Computed values

[HSE06 hybrid DFT] Y15Ag16InSe32 in P1: formation energy = -1.4 eV atom⁻¹
[r2SCAN meta-GGA] Rh4SnSb in Cmcm: formation energy = -0.3 eV atom⁻¹